Calculated properties

| Crystal | Space group | Case | Method | Remark | Result |
|---|---|---|---|---|---|
| Al2O3 | - | vacancy-assisted diffusion of substitutional Cl on O sites, corundum, charge state +1 | CCSD(T) embedded in RPA+ | At the highest saddle the closed shell isn't the lowest electronic state; this method missed its lab check | E_m in the (0 0 1) plane 5.18 eV |
| Si3N4 | #176 | vacancy-assisted diffusion of substitutional As on N sites, β-phase, charge state +1 | r²SCAN | - | migration barrier E_m in the [0 0 1] direction 4.91 eV; energy of the highest-lying transition state in which the impurity atom moves 3.99 eV; upper bound to the energy barrier for migration in three dimensions 5.15 eV |
| InGaAs2 | - | interstitial Pt diffusion, ordered zinc-blende, charge state +1, unpaired electrons: 1 | RPA+ on r2SCAN's orbitals | The search reached its limit of time before it had tried every likely hop, so a lower path is likelier than usual; r2SCAN's gap at that k-point is only 0.34 eV in one structure, and the RPA is unsure at small gaps; The program warned of lost_moment | migration barrier at least along [1 -1 0] 0.68 eV |
| LaAlO3 | - | interstitial W diffusion, rhombohedral, charge state +2, unpaired electrons: 2 | CCSD(T) embedded in RPA+ | If the spin changes on the way, to 0 unpaired electrons, the barrier in r2SCAN could be as low as 1.05 eV, or lower if opposite spins part; If the spin changes on the way, to 0 unpaired electrons, the barrier in HSE06 could be as low as 1.02 eV, or lower if opposite spins part; The program warned of embedding_open_shell_cut; this method missed its lab check | activation energy for migration along [1 2 -1] 1.62 eV |
| SiC | #216 | interstitial Br diffusion, 3C, charge state -1 | HSE06 | The final single points moved r2SCAN's barrier by -0.14 eV, so it depends on the k-points, or on which electronic state a run finds | migration barrier for 3D percolation 1.19 eV |
| ZnTe | - | interstitial He diffusion, zinc-blende, charge state 0 | CCSD(T) embedded in RPA+ | this method missed its lab check | migration energy E_m for 3D transport 0.60 eV |
| VP4 | #15 | v_P migration, path: the easiest | r2SCAN on a learned potential's paths | - | barrier height for migration 0.65 eV |
| GaN | - | interstitial B diffusion, wurtzite, charge state +3 | r²SCAN | this method missed its lab check | E_m in the (0 0 1) plane 1.22 eV |